Computed values

LiCa₃MgB₃N₆ [R3̄m, #166], +3.6% biaxial strain in the (0001) plane by BLYP => computed band gap 1.94 eV
Ag₁₀Cu₂Sn₃Sb [Pm, #6], -1.6% uniaxial strain along [010] by r2SCAN => volume 18.2 Å³ per atom
SbVC₂, 2D sheet by HSE06 (remark: doubtful) => ionization potential 6.27 eV
fluorite-type CoSi₂, -2.25% biaxial strain in the (111) plane by PET-OMAD-S (machine-learned potential) => lowest optical phonon at the zone centre (negative if imaginary) 329.1 cm⁻¹